SrCoF4 [No. 88] was studied in PBE0, where its electronic band gap at the PBE0 level equals 6.44 eV.
Within PBE0, PuF4 [No. 37] is found to have an electronic band gap at the PBE0 level of 4.59 eV.